Simulation summary

Within DFT (r2SCAN), BeMgS₂ [Cm, monoclinic] is found to have a hole Fröhlich coupling constant of 1.52, a hole-polaron binding energy Eb of 97 meV, a polaron-renormalized hole effective mass of 1.4 m₀ and an average LO phonon energy of 62 meV.
Within DFT (r2SCAN), wolframite-type MgWO4 [P2/c] is found to have a most intense Raman peak of 921 cm-1, an area percentage of the strongest Raman peak of 35, a Raman efficiency dS/dΩ of the most intense line of 410 ×10⁻⁹ per cm per sr, a total Raman efficiency S_tot of 1200 ×10⁻⁹ per cm per sr and a directionally averaged high-frequency permittivity of 4.10.
Within DFT (r2SCAN), Cu₂Nd₂O₅ [Pbam, orthorhombic] is found to have a gravimetric heat capacity at constant volume (298 K) of 0.376 J/(g K).
PrNaTe₂ [Fd3̄m, cubic] was studied in r2SCAN+rVV10, where its averaged Na self-IFC equals 23 N/m, its averaged Pr self-IFC equals 94 N/m and its averaged Te self-IFC equals 72 N/m.
AgYSe₂ [P2₁2₁2₁, orthorhombic] was studied in DFT (r2SCAN), where its cell volume per atom equals 24.9 A^3/atom.
Within DFT (r2SCAN), IrScBiO₆ [P3̄1c, trigonal] (remark: without LO-TO splitting) is found to have a highest optical phonon frequency at Γ of 659 cm-1.
Within r2SCAN + SOC, holes in ScCuSrSe₂S [Cmcm, orthorhombic] (remark: The undoped crystal's own electrons and holes change the coefficient by 10 μV/K or more up to 10¹⁸ per cm³ at 900 K, and the second set's often at heavier doping and lower temperature too. Those values hang on the gap, and on giving electrons and holes the same relaxation time. r2SCAN usually makes a gap too narrow. HSE06 gives these bands a gap of 1.57 eV) is found to have a highest power factor normalised by the relaxation time at room temperature of 5.7 ×10¹⁰ W/(m K² s), a highest power factor normalised by the relaxation time at 600 K of 19 ×10¹⁰ W/(m K² s) and a highest power factor normalised by the relaxation time at 900 K of 33 ×10¹⁰ W/(m K² s).
half-Heusler SnPdTi [F4̄3m, cubic] was studied in DFT (r2SCAN), where its most intense Raman peak equals 218 cm-1, its area percentage of the strongest Raman peak equals 71, its Raman efficiency dS/dΩ of the most intense line equals 18000 ×10⁻⁹ per cm per sr, its total Raman efficiency S_tot equals 25000 ×10⁻⁹ per cm per sr and its directionally averaged high-frequency permittivity equals 21.70.